{"compound": "HNCO on the (101) face of low-cristobalite SiO2 bearing 4.9 single silanol groups per nm²", "system": "coverage 0.61 per nm², intact", "method": "ωB97M-V//r²SCAN+rVV10", "remark": "the same calculation in r2SCAN+rVV10 missed its lab check; at best metastable, as a reacted form is lower in r2SCAN+rVV10", "adsorption energy (negative if bound) [eV]": -0.54}